Calculations on an Ga atom inserted into amorphous SiBCN containing 8% H (in charge state +1, mean value across supercells) with DFT-r2SCAN (remark: the glass is a bond-switching model) yield a Bader charge of Ga (at the transition state of migration) of 0.68 e and a strain energy of the glass (at the transition state of migration) of 0.14 eV.